First-principles data

monoclinic CaCoFeLaO<sub>6</sub> [Pc]
functional: r²SCAN+U
calculated least direct gap: 0.97 eV

tetragonal Al<sub>2</sub>YZr<sub>2</sub> [P4/mbm]
functional: r²SCAN
interband ε2 (3 eV): 13
interband ε2 (5 eV): 9.2

Nb3B2S [P63/mmc]
functional: r²SCAN
interband ε2 (0.5 eV): 68
interband ε2 (0.75 eV): 44
interband ε2 (1 eV): 28
interband ε2 (1.25 eV): 21
interband ε2 (1.5 eV): 20
interband ε2 (2 eV): 20

Sc5Pd4Si6 [Immm]
functional: r²SCAN
bulk modulus: 132 GPa

tetragonal CuFeGa<sub>2</sub>Pt<sub>4</sub> [P4/mmm]
functional: r²SCAN
nearest neighbours (Fe–Pt): 2.65 Å
nearest neighbours (Pt–Ga): 2.65 Å
nearest neighbours (Pt–Cu): 2.66 Å

triclinic C<sub>10</sub>H<sub>8</sub>ClN<sub>3</sub>O<sub>4</sub> [P-1]
functional: r²SCAN+rVV10
energy of formation: -0.19 eV/atom

YSc2Pd4In [R-3m]
functional: r²SCAN
absorption of a small sphere in water (400 to 700 nm): 26 μm²/μm³
absorption of a small sphere in water (700 to 1350 nm): 6.9 μm²/μm³

tetragonal InPdTiZr [P4mm]
functional: r²SCAN
calculated band gap: 0.00 eV

monoclinic CoNb<sub>2</sub>O<sub>9</sub>Sr<sub>3</sub> [C2/m]
functional: r²SCAN+U
net moment: 0.00 μB/atom

monoclinic AuBr<sub>2</sub>Cs<sub>4</sub>I [P2/m]
functional: r²SCAN+rVV10
mean electron mass: 0.82 m_e

hexagonal InPb<sub>3</sub>Zr<sub>5</sub> [P6<sub>3</sub>/mcm]
functional: r²SCAN
interband ε2 (0.5 eV): 53
interband ε2 (0.75 eV): 31
interband ε2 (1 eV): 24
interband ε2 (1.25 eV): 19
interband ε2 (1.5 eV): 22
interband ε2 (2 eV): 19

cubic CrO<sub>3</sub>Pb [Pm-3m]
functional: r²SCAN+U
absorption of a small sphere in water (400 to 700 nm): 6.3 μm²/μm³
absorption of a small sphere in water (700 to 1350 nm): 19 μm²/μm³